Calculated properties

Within PBEsol ΔSCF on HSE06 geometries, a Zr atom (bonded to 6 O at 2.02 to 2.32 Å; 2.2 Å from the defect's centre; 6.3 Å into the orthorhombic Hf0.5Zr0.5O2 from the interface) at an O vacancy (charge 0; 4.5 Å into the orthorhombic Hf0.5Zr0.5O2 from the interface) in a stack of layer of (100)-oriented o-Hf0.5Zr0.5O2 with an amorphous SiO2 underlayer (remark: atoms' shifts narrowly missed their lab check; one small model of the interface; the alloy is an ordered stand-in) is found to have a Zr 3d XPS shift relative to the mean line of pristine orthorhombic Hf0.5Zr0.5O2 of -0.74 eV, an initial-state term of the Zr 3d binding-energy shift relative to the average line in the orthorhombic Hf0.5Zr0.5O2 without the defect of -0.23 eV and a final-state contribution to the Zr 3d core-level shift relative to the average line inside defect-free orthorhombic Hf0.5Zr0.5O2 of -0.51 eV.